First-principles data

| crystal | symmetry | method | result |
|---|---|---|---|
| NbMo$_{4}$ | I4/mmm | r2SCAN | net magnetic moment μ 0.0 Bohr magnetons per atom |
| Nb3As5O15 | Pnc2 | HSE06 | theoretical minimum direct band gap 2.75 eV |
| ZrTaN | P4/nmm | r2SCAN | V/N 14 Å³/atom |
| half-Heusler ZrCoSb | F-43m | r2SCAN | V/N 19 Å³/atom |
| UMn$_{6}$Ge$_{6}$ | Immm | r2SCAN | theoretical density 8.67 g/cm3; energy above the lowest-energy combination of other phases 53 meV/atom; cohesive energy (E$_{coh}$) 3.90 eV atom⁻¹; density of states at the Fermi level 0.61 per eV per atom |
| (001)-oriented Mg$_{3}$Bi$_{4}$Sb$_{2}$ surface | P$\bar{1}$ | r2SCAN+rVV10 | vacuum work function 4.0 eV |
| Na2Sn(SeO4)2 | R-3m | HSE06 | theoretical electronic band gap 4.0 eV |
| CuMg$_{2}$InS$_{4}$ | Pmn2$_{1}$ | r2SCAN | theoretical density 3.35 g/cm3; energy above the lowest-energy combination of other phases 28 meV/atom; cohesive energy (E$_{coh}$) 3.82 eV atom⁻¹ |
| Zr$_{3}$C | R$\bar{3}$m | r2SCAN | ΔH$_{f}$ -0.5 eV atom⁻¹ |
| Pt2SnSi2 | P63/mmc | r2SCAN | V/N 18 Å³/atom |
| (102)-oriented ZrNbGe surface | Pnma | r2SCAN | surface energy per unit area 2.3 J m⁻² |
| Li$_{3}$BiBr$_{6}$ | C2 | r2SCAN | modulus of rigidity 10 GPa; elastic modulus 24 GPa |